Q: What does r2SCAN give for a metal with a share of the trapped electrons at an O vacancy holding one H (charge -1; with two electrons trapped on metals) in amorphous GaZnO_x (Ga/Zn = 1/1) (remark: such values missed their lab check; a learned potential made the glass; most sites are probably less stable than at charge +1)?
A: The largest magnitude of the ⁷¹Ga quadrupole coupling constant C_Q over 8 sites where the metal is Ga is 29.4 MHz and the 1σ width of the distribution of ⁷¹Ga quadrupolar coupling magnitudes C_Q over 8 sites where that atom is gallium is 4.7 MHz.

Q: What does HSE06 on r2SCAN geometries give for the nearest metal to an H on metal at an O vacancy holding one H (charge +1) in a-InGaZnO (In:Ga:Zn = 1:2:1) (remark: such values missed their lab check; a learned potential made the glass; some sites include a lasting rearrangement of the glass)?
A: The average absolute value of e²qQ/h (C_Q) for ⁷¹Ga at 8 such sites occupied by gallium is 19.4 MHz, the lower end of the range of unsigned ⁷¹Ga quadrupole couplings C_Q at 8 such gallium sites is 4.0 MHz, the largest magnitude of the ⁷¹Ga quadrupole coupling constant C_Q over 8 sites where the metal is Ga is 30.6 MHz and the 1σ width of the distribution of ⁷¹Ga quadrupolar coupling magnitudes C_Q over 8 sites where that atom is gallium is 9.0 MHz.

Task: estimate the r2SCAN result for a metal with a share of the trapped electrons at an O vacancy (charge 0) in amorphous Ga-Zn oxide (Ga:Zn = 2:1) (remark: such values missed their lab check; a learned potential made the glass; some sites include a lasting rearrangement of the glass).
Answer: average absolute value of e²qQ/h (C_Q) for ⁷¹Ga at 11 such sites occupied by gallium 19.8 MHz, lower end of the range of unsigned ⁷¹Ga quadrupole couplings C_Q at 11 such gallium sites 10.3 MHz, largest magnitude of the ⁷¹Ga quadrupole coupling constant C_Q over 11 sites where the metal is Ga 29.8 MHz, 1σ width of the distribution of ⁷¹Ga quadrupolar coupling magnitudes C_Q over 11 sites where that atom is gallium 5.7 MHz, size of the quadrupole coupling C_Q of ⁷¹Ga (mean over the 8 sites where it's bonded to 3 O) 21.7 MHz and size of the quadrupole coupling C_Q of ⁷¹Ga (mean over the 3 sites where it's bonded to 4 O) 14.8 MHz

Q: What does LAK on r2SCAN geometries give for the nearest metal to an H on metal at an O vacancy holding one H (charge -1; with two electrons trapped on metals) in amorphous Ga-Zn oxide (Ga:Zn = 5:1) (remark: such values missed their lab check; a learned potential made the glass; most sites are probably less stable than at charge +1)?
A: The average absolute value of e²qQ/h (C_Q) for ⁷¹Ga at 4 such sites occupied by gallium is 20.3 MHz, the lower end of the range of unsigned ⁷¹Ga quadrupole couplings C_Q at 4 such gallium sites is 13.6 MHz, the largest magnitude of the ⁷¹Ga quadrupole coupling constant C_Q over 4 sites where the metal is Ga is 23.7 MHz and the 1σ width of the distribution of ⁷¹Ga quadrupolar coupling magnitudes C_Q over 4 sites where that atom is gallium is 4.7 MHz.

Q: What does HSE06 on r2SCAN geometries give for the nearest metal to an H on metal at an O vacancy holding one H (charge -1; with two electrons trapped on metals) in amorphous InGaO_x (In/Ga = 1/2) (remark: such values missed their lab check; a learned potential made the glass; some sites may ionize in a larger cell; most sites are probably less stable than at charge +1)?
A: The average absolute value of e²qQ/h (C_Q) for ⁷¹Ga at 4 such sites occupied by gallium is 24.1 MHz, the lower end of the range of unsigned ⁷¹Ga quadrupole couplings C_Q at 4 such gallium sites is 14.3 MHz, the largest magnitude of the ⁷¹Ga quadrupole coupling constant C_Q over 4 sites where the metal is Ga is 36.8 MHz and the 1σ width of the distribution of ⁷¹Ga quadrupolar coupling magnitudes C_Q over 4 sites where that atom is gallium is 9.5 MHz.

Task: estimate the HSE06 on r2SCAN geometries result for the nearest metal to an H on metal at an O vacancy holding one H (charge +1) in amorphous In-Ga oxide (In:Ga = 1:1) (remark: such values missed their lab check; a learned potential made the glass; some sites include a lasting rearrangement of the glass).
Answer: average absolute value of e²qQ/h (C_Q) for ⁷¹Ga at 8 such sites occupied by gallium 16.5 MHz, lower end of the range of unsigned ⁷¹Ga quadrupole couplings C_Q at 8 such gallium sites 7.4 MHz, largest magnitude of the ⁷¹Ga quadrupole coupling constant C_Q over 8 sites where the metal is Ga 26.8 MHz, 1σ width of the distribution of ⁷¹Ga quadrupolar coupling magnitudes C_Q over 8 sites where that atom is gallium 6.2 MHz, size of the quadrupole coupling C_Q of ⁷¹Ga (mean over the 4 sites where it's bonded to 3 O and 1 H) 17.2 MHz and size of the quadrupole coupling C_Q of ⁷¹Ga (mean over the 4 sites where it's bonded to 4 O and 1 H) 15.8 MHz

Task: estimate the r2SCAN result for a metal with a share of the trapped electrons at an O vacancy (charge 0) in a-InGaZnO (In:Ga:Zn = 1:4:1) (remark: such values missed their lab check; a learned potential made the glass; some sites include a lasting rearrangement of the glass).
Answer: average absolute value of e²qQ/h (C_Q) for ⁷¹Ga at 13 such sites occupied by gallium 18.8 MHz, lower end of the range of unsigned ⁷¹Ga quadrupole couplings C_Q at 13 such gallium sites 8.8 MHz, largest magnitude of the ⁷¹Ga quadrupole coupling constant C_Q over 13 sites where the metal is Ga 32.0 MHz, 1σ width of the distribution of ⁷¹Ga quadrupolar coupling magnitudes C_Q over 13 sites where that atom is gallium 7.6 MHz, size of the quadrupole coupling C_Q of ⁷¹Ga (mean over the 9 sites where it's bonded to 3 O) 21.3 MHz and size of the quadrupole coupling C_Q of ⁷¹Ga (mean over the 4 sites where it's bonded to 4 O) 13.1 MHz

Q: What does HSE06 on r2SCAN geometries give for a metal with a share of the trapped electrons at interstitial H (charge -1; with two electrons trapped on metals) in amorphous In-Ga-Zn oxide (In:Ga:Zn = 4:2:3) (remark: such values missed their lab check; a learned potential made the glass; some sites include a lasting rearrangement of the glass; most sites are probably less stable than at charge +1)?
A: The average absolute value of e²qQ/h (C_Q) for ⁷¹Ga at 4 such sites occupied by gallium is 18.8 MHz, the lower end of the range of unsigned ⁷¹Ga quadrupole couplings C_Q at 4 such gallium sites is 7.6 MHz, the largest magnitude of the ⁷¹Ga quadrupole coupling constant C_Q over 4 sites where the metal is Ga is 29.6 MHz and the 1σ width of the distribution of ⁷¹Ga quadrupolar coupling magnitudes C_Q over 4 sites where that atom is gallium is 9.1 MHz.

Task: estimate the HSE06 on r2SCAN geometries result for a metal with a share of the trapped electrons at interstitial H (charge -1; with two electrons trapped on metals) in a-InGaZnO (In:Ga:Zn = 1:3:2) (remark: such values missed their lab check; a learned potential made the glass; some sites include a lasting rearrangement of the glass; most sites are probably less stable than at charge +1).
Answer: largest magnitude of the ⁷¹Ga quadrupole coupling constant C_Q over 15 sites where the metal is Ga 32.9 MHz and 1σ width of the distribution of ⁷¹Ga quadrupolar coupling magnitudes C_Q over 15 sites where that atom is gallium 6.6 MHz

Q: What does r2SCAN give for the nearest metal to an H on metal at interstitial H (charge -1) in amorphous In-Ga-Zn oxide (In:Ga:Zn = 1:1:4) (remark: such values missed their lab check; a learned potential made the glass; some sites include a lasting rearrangement of the glass; most sites probably have a lower form)?
A: The largest magnitude of the ⁷¹Ga quadrupole coupling constant C_Q over 4 sites where the metal is Ga is 29.0 MHz and the 1σ width of the distribution of ⁷¹Ga quadrupolar coupling magnitudes C_Q over 4 sites where that atom is gallium is 3.8 MHz.

Task: estimate the LAK on r2SCAN geometries result for the metal atom (of those within 4 Å) whose 1s level changes most at an O vacancy (charge +2) in a-InGaZnO (In:Ga:Zn = 1:1:2) (remark: such values missed their lab check; a learned potential made the glass; some sites aren't minima in HSE06; most sites include a lasting rearrangement of the glass).
Answer: average absolute value of e²qQ/h (C_Q) for ⁷¹Ga at 4 such sites occupied by gallium 37.7 MHz, lower end of the range of unsigned ⁷¹Ga quadrupole couplings C_Q at 4 such gallium sites 24.9 MHz, largest magnitude of the ⁷¹Ga quadrupole coupling constant C_Q over 4 sites where the metal is Ga 62.0 MHz and 1σ width of the distribution of ⁷¹Ga quadrupolar coupling magnitudes C_Q over 4 sites where that atom is gallium 17.0 MHz

Task: estimate the HSE06 on r2SCAN geometries result for the nearest metal to an H on metal at an O vacancy holding two H (charge 0) in a-InGaZnO (In:Ga:Zn = 2:1:1) (remark: such values missed their lab check; a learned potential made the glass; some sites include a lasting rearrangement of the glass).
Answer: average absolute value of e²qQ/h (C_Q) for ⁷¹Ga at 4 such sites occupied by gallium 24.6 MHz, lower end of the range of unsigned ⁷¹Ga quadrupole couplings C_Q at 4 such gallium sites 21.3 MHz, largest magnitude of the ⁷¹Ga quadrupole coupling constant C_Q over 4 sites where the metal is Ga 32.8 MHz and 1σ width of the distribution of ⁷¹Ga quadrupolar coupling magnitudes C_Q over 4 sites where that atom is gallium 5.5 MHz